| crystal | system | method | remark | energy measured from that of the polar phase [meV per 4-atom cell] |
|---|---|---|---|---|
| monolayer PbSe (SnS type) | paraelectric phase, on the ferroelectric lattice | LDA | not checked against measurements; it has no polar well | 0.00 |
| 2D PbSnSeTe sheet with the SnS prototype structure, Sn and Se on the upper face and Pb and Te on the lower face | polar distortion turned 90° onto the zigzag axis, polar-phase cell | r²SCAN+rVV10 | not checked against measurements | 72.26 |
| monolayer of SnS-type Ge2STe whose upper sublayer holds Ge and S and whose lower sublayer holds Ge and Te | diagonal polar distortion, relaxed lattice parameters | r²SCAN+rVV10 | not checked against measurements; the gap closes away from the polar form, so it's sensitive to the k-mesh | 77.15 |
| monolayer of SnS-type Pb2SeTe whose upper sublayer holds Pb and Se and whose lower sublayer holds Pb and Te | paraelectric phase, on the ferroelectric lattice | r2SCAN | not checked against measurements | 22.18 |
| single-layer SnS-type SiGeS2 with upper Si/S and lower Ge/S atoms | lowest-energy structure from a 2×2 supercell search, polar-phase lattice, space group P1 | r²SCAN+rVV10 | not checked against measurements; the gap closes away from the polar form, so it's sensitive to the k-mesh; only roughly relaxed, and may have returned to the polar or another known form | -56.00 |